Calculated properties

## hexagonal PbSe (lead monoselenide) in #194
r2SCAN+rVV10 results
energy separation between the two highest valence bands: 0.87 eV

## monoclinic K<sub>2</sub>GeSe<sub>4</sub> in #14
r2SCAN+rVV10 results
energy separation between the two highest valence bands: 0.00 eV